Calculated properties

| Compound | Space group | Case | Theory | Remark | Surface energy [J/m2] |
|---|---|---|---|---|---|
| Rb2ZnO2 (100) surface | Ibam | - | r2SCAN+rVV10 | - | 0.55 |
| Hf5ZrN5 (101) surface | C2/m | - | r2SCAN | - | 1.72 |
| Ca2MgO3 (10-12) surface | P-3m1 | - | r2SCAN | - | 0.76 |
| NaIn2SbN4 (210) surface | Pmn21 | - | r2SCAN+rVV10 | may be polar | 1.30 |
| HfH2TeO6 (11-1) surface | P1 | - | r2SCAN+D4 | may be polar | 1.17 |
| TbCo2P (211) surface | Pnma | spin polarization neglected | r2SCAN | - | 1.53 |
| RbWO3 (310) surface | Pm-3m | - | PBEsol | - | 0.97 |
| Sr3Ru4Sn13 | Pm-3n | (110) surface | r2SCAN | - | 0.85 |
| CNS2F5 | P-1 | (1-10) surface | r2SCAN+rVV10 | - | 0.10 |
| PtTlSb (110) surface | F-43m | - | r2SCAN+rVV10 | - | 0.61 |
| BaMg2Bi2 (11-20) surface | P-3m1 | - | r2SCAN | - | 0.53 |
| Fe3Al2Si4 (112) surface | Cmcm | spin polarization neglected | r2SCAN | - | 2.02 |
| MgVO2 | P2/c | (201) surface | r2SCAN | may be polar | 1.62 |
| CoPt2O (111) surface | C2/m | - | r2SCAN | - | 1.37 |
| tetragonal spinel ferrous chromite (211) surface | - | - | r2SCAN | may be polar | 1.58 |
| PbMg2SnO6 (0001) surface | R3 | - | r2SCAN | - | 1.10 |